compound, symmetry, system, method, result
cubic Ba₂BiTaO₆, -, -1% uniaxial strain along [001], PET-OMat-S (machine-learned potential), strain energy 1.155 meV atom⁻¹; uniaxial tensile stress (negative in compression) -2.308 GPa
Li₂ClBr, "R3̄m, #166", +0.75% shear strain between [1-100] and [0001], LDA, strain energy 0.075 meV atom⁻¹; tangential stress 0.185 GPa
Bi2TeSe, P3m1, "+2.25% biaxial strain in the (0001) plane, other dimensions held", MACE-MPA-0+D3(BJ) (machine-learned potential), strain energy 9.459 meV atom⁻¹; average in-plane stress (tensile positive) 2.009 GPa
lead(II) oxide (PbO), "Pmn2₁, #31", +0.75% biaxial strain in the (010) plane, rev-vdW-DF2, strain energy 0.274 meV atom⁻¹; average in-plane stress (tensile positive) 0.490 GPa
alpha-lithium aluminum oxide, "R3̄m, #166", +1.2% biaxial strain in the (0001) plane, PET-MAD-S 1.6 (machine-learned potential), strain energy 3.518 meV atom⁻¹; average in-plane stress (tensile positive) 5.772 GPa
ferroelectric sodium nitrite, -, +0.8% uniaxial strain along [001], PBEsol, strain energy 0.036 meV atom⁻¹; uniaxial tensile stress (negative in compression) 0.463 GPa
alpha-quartz silica, -, +2.25% biaxial strain in the (0001) plane, LDA, strain energy 3.156 meV atom⁻¹; average in-plane stress (tensile positive) 1.838 GPa
LiAgF₂, "Cm, #8", -1.6% uniaxial strain along [100], PET-MAD-S 1.6 (machine-learned potential), strain energy 0.527 meV atom⁻¹; uniaxial tensile stress (negative in compression) -0.889 GPa
Bi₃AsO₇, "P1̄, #2", "+1% biaxial strain in the (001) plane, other dimensions held", SevenNet-l3i5 (machine-learned potential), strain energy 1.555 meV atom⁻¹; average in-plane stress (tensile positive) 1.639 GPa
Fe2PtNi, Cmmm, -1% biaxial strain in the (010) plane, EAM (force field), strain energy 0.869 meV atom⁻¹; average in-plane stress (tensile positive) -1.229 GPa
B2 NiMn, "Pm3̄m, #221", -1.5% uniaxial strain along [111], MACE-MPA-0 (machine-learned potential), strain energy 2.726 meV atom⁻¹; uniaxial tensile stress (negative in compression) -4.702 GPa
AgCu₅Sb₂, "Amm2, #38", +1% biaxial strain in the (001) plane, PET-OMat-S (machine-learned potential), strain energy 0.527 meV atom⁻¹; average in-plane stress (tensile positive) 0.590 GPa
PbLi2Sn, Fm-3m, +4.5% shear strain between [110] and [001], MACE-MPA-0 (machine-learned potential), strain energy 2.898 meV atom⁻¹; tangential stress 0.941 GPa
CoNi3Cu2Sn2, Pm, "+2.4% biaxial strain in the (010) plane, other dimensions held", MACE-MPA-0 (machine-learned potential), strain energy 14.07 meV atom⁻¹; average in-plane stress (tensile positive) 6.549 GPa
LaH₂F, "P6/mmm, #191", "+1.6% uniaxial strain along [11-20], other dimensions held", PBEsol, strain energy 1.180 meV atom⁻¹; uniaxial tensile stress (negative in compression) 1.666 GPa
brookite TiO2, Pbca, -3% uniaxial strain along [001], GFN1-xTB (tight binding), strain energy 5.608 meV atom⁻¹; uniaxial tensile stress (negative in compression) -6.313 GPa
kalsilite (KAlSiO4), P63, "+2% biaxial strain in the (0001) plane, other dimensions held", PET-OMat-S (machine-learned potential), strain energy 4.545 meV atom⁻¹; average in-plane stress (tensile positive) 2.327 GPa
monoclinic Ni₄B₃, -, +3% biaxial strain in the (100) plane, PET-OMAD-S (machine-learned potential), strain energy 14.24 meV atom⁻¹; average in-plane stress (tensile positive) 9.005 GPa
CrFeO₃, "R32, #155", +2.25% biaxial strain in the (11-20) plane, PET-OMat-S (machine-learned potential), strain energy 10.23 meV atom⁻¹; average in-plane stress (tensile positive) 6.837 GPa
lithium niobate-type TiFeO₃, -, +0.5% biaxial strain in the (0001) plane, MACE-MPA-0 (machine-learned potential), strain energy 0.387 meV atom⁻¹; average in-plane stress (tensile positive) 1.145 GPa
HZO (HfZrO₄), "Pmmn, #59", +1.5% biaxial strain in the (001) plane, PBEsol, strain energy 8.434 meV atom⁻¹; average in-plane stress (tensile positive) 8.458 GPa
BaPbHfZrO₆, "Pmmm, #47", "+3% biaxial strain in the (001) plane, other dimensions held", PBEsol, strain energy 28.87 meV atom⁻¹; average in-plane stress (tensile positive) 10.31 GPa
Hf₂TiSiO₈, "Cmm2, #35", -1% biaxial strain in the (100) plane, PET-OMat-S (machine-learned potential), strain energy 4.053 meV atom⁻¹; average in-plane stress (tensile positive) -6.098 GPa
Tl-2201 (Tl₂Ba₂CuO₆), "I4/mmm, #139", -1.5% biaxial strain in the (100) plane, PET-OMAD-S (machine-learned potential), strain energy 3.017 meV atom⁻¹; average in-plane stress (tensile positive) -2.027 GPa